Computed values

SrCuAs (space group P-6m2, #187), (11-20) facet, thickness t = 6.2 Å
functional: HSE
calculated energy gap: 0.5 eV

Na<sub>4</sub>TlI<sub>5</sub> (space group Immm, #71), (100) facet, thickness t = 9.1 Å
functional: HSE
calculated minimum direct band gap: 3.721 eV

CaRhSiN (space group P4/nmm, #129)
functional: optPBE-vdW
electronic DOS in a window of about ±0.4 eV centered on the Fermi energy: 0.183 states/eV per atom

Mg<sub>5</sub>Sc<sub>3</sub> (space group Cmmm, #65)
functional: r²SCAN
electronic DOS in a window of about ±0.4 eV centered on the Fermi energy: 0.795 states/eV per atom